DFT results

Within HSE06+SOC, the junction between AlSb0.5625As0.4375 and Al0.75Ga0.25As0.75Sb0.25, strained to InP (110) is found to have a conduction band offset (Al0.75Ga0.25As0.75Sb0.25 relative to AlSb0.5625As0.4375) of 0.0533 eV, a valence band offset (AlSb0.5625As0.4375 relative to Al0.75Ga0.25As0.75Sb0.25) of 0.112 eV, a computed energy gap of AlSb0.5625As0.4375 of 1.40 eV and a computed energy gap of Al0.75Ga0.25As0.75Sb0.25 of 1.56 eV.
Al0.3125Ga0.6875N/In0.0625Al0.4375Ga0.5N on GaN(0001) was studied in HSE06+SOC (remark: this method failed a lab check: barrier for holes), where its valence band offset (Al0.3125Ga0.6875N relative to In0.0625Al0.4375Ga0.5N) equals 0.0534 eV.